{"compound": "ZnPdAu2", "space_group": "P4/mmm", "method": "MACE-MPA-0 (machine-learned potential)", "ΔEf [eV/atom]": -0.2}
{"compound": "Ru2Ti", "space_group": "Fd-3m", "system": "fixed TiCo2 cell", "method": "HISS+SOC", "calculated electronic band gap [eV]": 0.0}
{"compound": "InAl2NAs2", "space_group": "Cm", "method": "r2SCAN", "lowest zone-centre optic mode frequency (negative when imaginary) [cm^-1]": 72.66}
{"compound": "WReS2Se2", "space_group": "Cm", "method": "r2SCAN+rVV10", "near-Fermi-level density of states (DOS, window half-width ≈ 0.2 eV) [states/eV per atom]": 0.407}
{"compound": "SnLa4Ge3", "space_group": "Cm", "method": "PBEsol", "isotropic aggregate VP [km/s]": 4.160, "vt (polycrystal) [km/s]": 2.359, "Debye temperature from elastic wave velocities [K]": 259.4}
{"compound": "Cd6S4SeTe", "space_group": "P3m1", "method": "r2SCAN", "remark": "doubtful: the gap is so narrow that the bands may be inverted", "me* [m_e]": 0.11}
{"compound": "NbTl2CsSe4", "space_group": "I-42m", "method": "HSE06", "calculated direct band gap [eV]": 2.898}
{"compound": "MgCaRb2F6", "space_group": "Fm-3m", "system": "external pressure of 1.5 GPa", "method": "HISS", "volume per atom [Å³ per atom]": 15}
{"compound": "Al2Ag2Se3Te", "space_group": "C2", "method": "HSE06", "calculated direct band gap [eV]": 2.171}
{"compound": "CuPdSbO", "space_group": "P4/nmm", "method": "PBEsol", "volume per atom [Å³ per atom]": 18}
{"compound": "chalcopyrite AlCuS2", "system": "+3% equibiaxial strain in (110)", "method": "r2SCAN", "strain energy [meV/atom]": 16.34, "average in-plane stress (tensile positive) [GPa]": 4.649}
{"compound": "InV4C2Sb", "space_group": "P-6m2", "method": "HSE06", "near-Fermi-level density of states (DOS, window half-width ≈ 0.2 eV) [states/eV per atom]": 0.436}
{"compound": "CdZnSeTe", "space_group": "R3m", "method": "rMS-RPBEl", "volume per atom [Å³ per atom]": 29}
{"compound": "Sn6AuNi5", "space_group": "R-3", "method": "rev-vdW-DF2", "volume per atom [Å³ per atom]": 18}
{"compound": "SnS2", "space_group": "R-3m", "system": "-0.8% equibiaxial strain in (0001)", "method": "r2SCAN+D3(BJ)", "strain energy [meV/atom]": 1.521, "average in-plane stress (tensile positive) [GPa]": -1.345}
{"compound": "RuTi3", "space_group": "Cmcm", "method": "PBEsol", "bulk resistivity at room temperature [μΩ-cm]": 36}
{"compound": "SnGeSi2O8", "space_group": "P2/m", "method": "PBEsol", "static dielectric constant κ": 12}
{"compound": "SnLa2SrO6", "space_group": "R-3", "system": "under uniaxial strain of -3% in the [11-20] direction", "method": "r2SCAN", "c-axis lattice parameter [Å]": 14.52, "D_calc [g cm⁻³]": 6.232, "average nearest-neighbour interatomic distance [Å]": 2.157, "distance from strontium to the closest atom in its first coordination shell [Å]": 2.418, "longest Sr–X distance (X = first-shell neighbor) [Å]": 2.478, "mean ε_trans [%]": 0.969}
{"compound": "rutile RuO2", "method": "r2SCAN+SOC", "near-Fermi-level density of states (DOS, window half-width ≈ 0.2 eV) [states/eV per atom]": 0.499}
{"compound": "SnSi2CGe2", "space_group": "Imm2", "method": "BEEF-vdW", "near-Fermi-level density of states (DOS, window half-width ≈ 0.2 eV) [states/eV per atom]": 0.215}
{"compound": "Zn3Hf", "space_group": "Pm-3m", "method": "PET-OMat-S (machine-learned potential)", "G_VRH [GPa]": 20.06, "Young's modulus (Voigt–Reuss–Hill average) [GPa]": 56.40, "elastic modulus C11 [GPa]": 100.6, "elastic modulus C12 [GPa]": 98.85, "elastic modulus C44 [GPa]": 62.64, "Poisson's ratio (Voigt–Reuss–Hill average)": 0.406}
{"compound": "MoWTaP3", "space_group": "Cm", "method": "PBEsol", "calculated electronic band gap [eV]": 0.0}
{"compound": "Al3Cu2", "space_group": "P-3m1", "method": "optPBE-vdW", "near-Fermi-level density of states (DOS, window half-width ≈ 0.2 eV) [states/eV per atom]": 0.297}
{"compound": "LaZnSi", "space_group": "P63/mmc", "method": "HSE12s", "lowest zone-centre optic mode frequency (negative when imaginary) [cm^-1]": 104.0}